Simulation summary

According to r2SCAN, Sc5Co4Pd (P4/mmm) has a formation energy per atom of -0.39 eV atom⁻¹.
According to EAM (force field), rhombohedral Co-Ni-Cu compound Co4NiCu3 (R-3m, no. 166) ((10-10) biaxial strain, ε = -0.5%) has an average volume per atom of 11.3 A^3/atom.
According to r2SCAN, rhombohedral Cd2Mg2S3Se (R3m, no. 160) has a directionally averaged hole effective mass (harmonic mean) of 0.529 m_e and a median optical excitation energy of 6.686 eV.
According to r2SCAN+rVV10, SrAu2GaAl (I-4m2) has a mean density of states in a window of roughly ±0.2 eV centred on E_F of 0.459 states/eV per atom.